Calculated properties

1. C1 Mg1 Mo1 Ni2 (#123), using the MgFeNi₂C cell parameters: MVS magnetic moment 0.3 μB per atom
2. Rb3KI4 (Cmmm): r²SCAN+D3(BJ)-ATM mean atomic volume 48 Å³ per atom
3. Al2 Ta3 (#127): PET-MAD-S 1.6 (machine-learned potential) mean atomic volume 17 Å³ per atom
4. In1 Se1 Zr1 (#129): DFT (r2SCAN) formation energy per atom -0.9 eV/atom